Simulation summary

rev-vdW-DF2 gives an ordered monolayer of the amine C18H39N (R-NH2 → RNH2*, R = octadecyl) on clean β-Ga2O3(010) (remark: not checked against measurements; the uncoated surface has a lower, rebuilt form; a small difference, which magnifies errors; at one density or more, includes a rearrangement of the surface) a differential reaction energy per molecule from 1.46 to 2.91 molecules/nm² (negative = favorable) of -2.8 eV and a differential reaction energy per molecule from 2.91 to 4.37 molecules/nm² (negative = favorable) of -2.8 eV. optB88-vdW on rev-vdW-DF2 geometries predicts that an ordered monolayer of the phosphonic acid C6H7O3P (R-PO(OH)2 → RPO3H* + ½ H2, R = phenyl) on clean Ni(111) (remark: not checked against measurements; a small difference, which magnifies errors) has a differential reaction energy per molecule from 3.21 to 3.85 molecules/nm² (negative = favorable) of -2.9 eV and a differential reaction energy per molecule from 3.85 to 4.81 molecules/nm² (negative = favorable) of -1.4 eV. optB88-vdW on rev-vdW-DF2 geometries predicts that an ordered monolayer of the carboxylic acid C7HF5O2 (R-COOH → RCOO* + H*, R = pentafluorophenyl, H* on a surface anion) on bare Cu2O(111) surface (remark: not checked against measurements; a non-stoichiometric surface may be more stable; a small difference, which magnifies errors; at one density or more, includes a rearrangement of the surface; at one density or more, protons moved, so the layer isn't quite the equation's product) has a differential reaction energy per molecule from 2.15 to 3.23 molecules/nm² (negative = favorable) of -2.7 eV. r²SCAN+rVV10 on rev-vdW-DF2 geometries gives an ordered monolayer of the amine C12H27N (R-NH2 → RNH2*, R = dodecyl) on clean Re(0001) (remark: not checked against measurements; a small difference, which magnifies errors) a differential reaction energy per molecule from 3.81 to 4.36 molecules/nm² (negative = favorable) of -1.2 eV and a differential reaction energy per molecule from 4.36 to 5.08 molecules/nm² (negative = favorable) of -1.0 eV.